Ta2CSeS (space group P2/m) by r2SCAN (remark: doubtful: it includes the strain energy of another functional's geometry) → energy of mixing from Ta2CS2 and Ta2CSe2 in the R-3m structure -0.318 meV/atom